Computed values

DFT (PBEsol) run on Ni2AuSn2 (11-20) in P3m1, 6.4 Å thick film finished: workfunction = 4.61 eV
HSEsol+SOC run on YTaGe (100) in P4/nmm, 4.0 Å thick film finished: workfunction = 3.39 eV
DFT (PBEsol) run on LaCuNiGe2 (100) in P4/nmm, 4.2 Å thick film finished: workfunction = 3.09 eV
BEEF-vdW run on Ti5VRh6 (001) in Immm, 18.1 Å thick film finished: workfunction = 4.44 eV
OFR2 run on Sc2Ag3 in I4/mmm, (110) surface, 9.8 Å film finished: workfunction = 3.91 eV
HISS run on Sr2Cu2Zn (100) in Immm, 8.5 Å thick film finished: workfunction = 2.60 eV
BEEF-vdW run on BaNi2Ge (10-10) in P6_3/mmc, 10.7 Å thick film finished: workfunction = 3.29 eV
DFT (PBEsol) run on NiAuSn4 in P21/c, (001) surface, 9.9 Å film finished: workfunction = 4.34 eV